Q: What does LAK on r2SCAN geometries give for an O atom (bonded to 1 In, 1 Ga and 1 Zn; 2.87 Å from the defect) at an O vacancy (charge 0; the missing O was bonded to 2 In and 1 Zn; nearest metals Zn at 1.6 Å, In at 1.9 Å, In at 1.9 Å, Ga at 3.3 Å and Zn at 3.6 Å) in amorphous InGaZnO₄ generated with a cooling rate of 3 K/ps (remark: such values missed their lab check; a learned potential made the glass)?
A: The quadrupole coupling C_Q of ¹⁷O is 4.13 MHz.

Q: What does LAK on r2SCAN geometries give for an O atom (bonded to 3 Ga; 1.70 Å from the defect) at interstitial H (charge -1; as a hydroxyl; nearest metals Ga at 2.4 Å, In at 2.4 Å, Ga at 2.6 Å, Ga at 2.7 Å and Ga at 3.3 Å) in a-InGaZnO (In:Ga:Zn = 1:4:1) (remark: such values missed their lab check; a learned potential made the glass; metals trap two of the electrons, and in HSE06 such forms are almost never as stable as charge +1; includes a lasting rearrangement of the glass; the sign means little, as η is near 1)?
A: The quadrupole coupling C_Q of ¹⁷O is 2.37 MHz.

Q: What does LAK on r2SCAN geometries give for an O atom (bonded to 2 Ga and 1 Zn; to 1 In, 2 Ga and 1 Zn without the defect; 2.34 Å from the defect) at an O vacancy (charge 0; the missing O was bonded to 2 In and 2 Ga; nearest metals In at 2.1 Å, In at 2.1 Å, Ga at 2.1 Å, Ga at 2.4 Å and In at 3.5 Å) in a-InGaZnO (In:Ga:Zn = 3:2:1) (remark: such values missed their lab check; a learned potential made the glass)?
A: The quadrupole coupling C_Q of ¹⁷O is 3.55 MHz.

Task: estimate the LAK on r2SCAN geometries result for an O atom (bonded to 1 Ga and 2 Zn; 2.53 Å from the defect) at an O vacancy holding two H (charge 0; as two H on metals; the missing O was bonded to 2 Ga and 1 Zn; nearest metals Ga at 1.8 Å, Zn at 1.9 Å, Ga at 2.2 Å, Zn at 3.2 Å and Ga at 3.2 Å) in non-crystalline Ga-Zn oxide of metal composition Ga:Zn = 1:1 (remark: such values missed their lab check; a learned potential made the glass; the sign means little, as η is near 1).
Answer: quadrupole coupling C_Q of ¹⁷O 2.71 MHz

Q: What does DFT (r2SCAN) give for an O atom (bonded to 1 In and 2 Ga; 3.24 Å from the defect) at interstitial H (charge +1; as a hydroxyl; nearest metals Zn at 2.4 Å, In at 2.5 Å, Zn at 2.6 Å, In at 2.7 Å and Ga at 3.0 Å) in a-InGaZnO (In:Ga:Zn = 4:2:3) (remark: such values missed their lab check; a learned potential made the glass)?
A: The quadrupole coupling C_Q of ¹⁷O is 5.06 MHz and the field-gradient asymmetry η is 0.08.

Task: estimate the HSE06 on r2SCAN geometries result for an O atom (bonded to 1 In, 1 Ga and 2 Zn; 3.37 Å from the defect) at an O vacancy holding one H (charge +1; as H on metal; the missing O was bonded to 1 In and 2 Ga; nearest metals Ga at 1.8 Å, In at 2.1 Å, Ga at 2.8 Å, Ga at 3.2 Å and Ga at 3.2 Å) in a-InGaZnO (In:Ga:Zn = 1:3:2) (remark: such values missed their lab check; a learned potential made the glass).
Answer: quadrupole coupling C_Q of ¹⁷O -3.05 MHz

Task: estimate the DFT (r2SCAN) result for an O atom (bonded to 2 In, 1 Ga and 1 Zn; 3.74 Å from the defect) at an O vacancy holding one H (charge +1; as H on metal; the missing O was bonded to 3 In and 1 Zn; nearest metals Zn at 1.8 Å, In at 2.2 Å, In at 2.3 Å, In at 2.5 Å and In at 3.6 Å) in a-InGaZnO (In:Ga:Zn = 5:1:3) (remark: such values missed their lab check; a learned potential made the glass).
Answer: quadrupole coupling C_Q of ¹⁷O -1.39 MHz and field-gradient asymmetry η 0.85

Task: estimate the HSE06 on r2SCAN geometries result for an O atom (bonded to 3 In and 1 Zn at 2.05 to 2.16 Å) in non-crystalline In-Zn oxide of metal composition In:Zn = 5:1 (quenched structure 1, no defects) (remark: such values missed their lab check; a learned potential made the glass).
Answer: quadrupole coupling C_Q of ¹⁷O -1.82 MHz

Q: What does HSE06 on r2SCAN geometries give for an O atom (bonded to 4 In; 3.74 Å from the defect) at an O vacancy holding one H (charge +1; as H on metal; the missing O was bonded to 1 In and 2 Ga; nearest metals Ga at 1.7 Å, In at 2.2 Å, Ga at 2.4 Å, Ga at 2.7 Å and Ga at 3.5 Å) in non-crystalline In-Ga oxide of metal composition In:Ga = 3:1 (remark: such values missed their lab check; a learned potential made the glass)?
A: The quadrupole coupling C_Q of ¹⁷O is 3.85 MHz.

Task: estimate the LAK on r2SCAN geometries result for an O atom (bonded to 3 In; 1.71 Å from the defect) at interstitial H (charge +1; as a hydroxyl; nearest metals In at 2.6 Å, In at 2.7 Å, In at 2.8 Å, In at 2.9 Å and In at 3.1 Å) in amorphous In₂O₃ (remark: such values missed their lab check; a learned potential made the glass).
Answer: quadrupole coupling C_Q of ¹⁷O 2.78 MHz

Q: What does LAK on r2SCAN geometries give for an O atom (bonded to 2 Ga and 1 Zn at 1.80 to 2.07 Å) in amorphous In-Ga-Zn oxide (In:Ga:Zn = 1:1:2) (defect-free, quenched sample 2) (remark: such values missed their lab check; a learned potential made the glass)?
A: The quadrupole coupling C_Q of ¹⁷O is 4.30 MHz.

Task: estimate the HSE06 on r2SCAN geometries result for an O atom (bonded to 1 Ga and 3 Zn; 3.28 Å from the defect) at an O vacancy holding one H (charge +1; as H on metal; the missing O was bonded to 3 In and 1 Zn; nearest metals Zn at 1.8 Å, In at 2.1 Å, In at 2.5 Å, In at 2.6 Å and Zn at 3.6 Å) in amorphous In-Ga-Zn oxide (In:Ga:Zn = 3:1:2) (remark: such values missed their lab check; a learned potential made the glass).
Answer: quadrupole coupling C_Q of ¹⁷O -2.09 MHz